Q: What does LAK ΔSCF on r2SCAN geometries give for a Zn atom (neighbours O at 1.85, 1.87 and 2.00 Å; nearest metal Ga at 3.04 Å; 2.22 Å from the defect) at an O vacancy (charge +2; the missing O was bonded to 1 In, 1 Ga and 2 Zn; nearest metals Zn at 2.2 Å, In at 2.5 Å, Ga at 2.7 Å, Zn at 3.0 Å and In at 3.5 Å) in InGaZnO₄ (amorphous, quench rate = 3 K/ps) (remark: not checked against measurements; a learned potential made the glass; includes a lasting rearrangement of the glass; without the cell's charged background, about 0.2 eV higher per unit of positive charge)?
A: The Zn 2p core-level shift (CLS) from the mean Zn binding energy in the pristine film is 1.05 eV.

Q: What does HSE06 ΔSCF on r2SCAN geometries give for a Zn atom (with a share of the trapped electrons; neighbours O at 2.00, 2.00 and 2.02 Å; nearest metal In at 2.85 Å; 1.43 Å from the defect) at an O vacancy (charge 0; the missing O was bonded to 2 In, 1 Ga and 1 Zn; nearest metals Zn at 1.4 Å, In at 2.3 Å, In at 2.4 Å, Ga at 2.4 Å and Zn at 3.5 Å) in amorphous In-Ga-Zn-O (In:Ga:Zn = 2:1:1) (remark: not checked against measurements; a learned potential made the glass; it may ionize in a larger cell)?
A: The Zn 2p core-level shift (CLS) from the mean Zn binding energy in the pristine film is -0.19 eV.

Q: What does HSE06 ΔSCF on r2SCAN geometries give for a Zn atom (neighbours O at 1.89, 1.95, 1.95 and 2.11 Å; nearest metal Zn at 2.81 Å; 2.24 Å from the defect) at an O vacancy (charge +2; the missing O was bonded to 1 Ga and 3 Zn; nearest metals Ga at 2.1 Å, Zn at 2.2 Å, Zn at 2.2 Å, Zn at 2.2 Å and Ga at 3.0 Å) in amorphous Ga-Zn oxide (Ga:Zn = 1:1) (remark: not checked against measurements; a learned potential made the glass; includes a lasting rearrangement of the glass; without the cell's charged background, about 0.2 eV higher per unit of positive charge)?
A: The Zn 2p core-level shift (CLS) from the mean Zn binding energy in the pristine film is 0.11 eV.

Q: What does HSE06 ΔSCF on r2SCAN geometries give for a Zn atom (neighbours O at 1.95, 2.03, 2.03 and 2.06 Å; nearest metal In at 2.97 Å; 3.75 Å from the defect) at an O vacancy (charge +2; the missing O was bonded to 4 In; nearest metals In at 1.8 Å, In at 2.2 Å, In at 2.2 Å, In at 2.8 Å and In at 3.6 Å) in amorphous In-Ga-Zn-O (In:Ga:Zn = 5:1:6) (remark: not checked against measurements; a learned potential made the glass; includes a lasting rearrangement of the glass; without the cell's charged background, about 0.2 eV higher per unit of positive charge)?
A: The Zn 2p core-level shift (CLS) from the mean Zn binding energy in the pristine film is 0.62 eV.